compound; method; remark; valence band offset Ev(Cu₂CdSiS₄) − Ev(GdNbO₄) [eV]; conduction band offset Ec(Cu₂CdSiS₄) − Ec(GdNbO₄) [eV]
Pmn21 Cu2CdSiS4(010) on C2/c GdNbO4(110); r²SCAN+rVV10 with HSE06 band edges; 4f levels left out; 1.83; -1.00